Simulation summary

At the LDA + Landauer transport level, Mn at the grain boundary of a Σ3 (112)[11̄0] symmetric tilt bicrystal of fcc Cu (sitting substitutionally on Cu positions, solute excess counted as 1.6 solute atoms per nm²) (remark: the same calculation in r2SCAN missed its lab check on pure metals' clean boundaries; the functionals differ widely on the added resistance; what a magnetic solute adds depends strongly on the functional; may not be converged) shows a spin-up resistance-area product of 0.215 fΩ m² and a spin-down areal resistance of 0.534 fΩ m².
At the r2SCAN + Landauer transport level, Mn in place of Ti at the (113) twin boundary in C54-phase TiSi₂ (solute density 2.79 per nm², axis labels chosen so that a < b < c) (remark: this method missed its lab check on pure metals' clean boundaries; what a magnetic solute adds depends strongly on the functional; the functionals differ on the solute's moment; may not be converged) shows a spin-up resistance-area product of 4.13 fΩ m² and a spin-down areal resistance of 3.57 fΩ m².
At the LDA + Landauer transport level, Mn segregated to the Σ17 (530)[001] symmetrical tilt grain boundary in body-centered cubic Mo (sitting substitutionally on Mo positions, solute excess counted as 3.46 solute atoms per nm²) (remark: the same calculation in r2SCAN missed its lab check on pure metals' clean boundaries; what a magnetic solute adds depends strongly on the functional; the functionals differ on the solute's moment; may not be converged; its magnetic state is unsure) shows a spin-up resistance-area product of 1.47 fΩ m² and a spin-down areal resistance of 1.47 fΩ m².